First-principles data

r²SCAN (VASP, relaxed, arrangements: 3, test path: True) gives silicon diffusion via Si¹⁺-O-Si⁴⁺ at the -0.1% strained SiO2/Si(110) interface (model A, across 8, Si-O-Si bond angle 135°) a migration barrier of 1.90 eV.

HSE06 (CP2K, on a learned potential's structure) predicts that the boron jump along Si(1+)-Si(3+)-O in model A of the SiO2/Si(001) interface with a net charge of +1 (entry 6: Si-Si distance 2.38 Å, Si-O-Si angle 134°) has a migration barrier of 1.29 eV.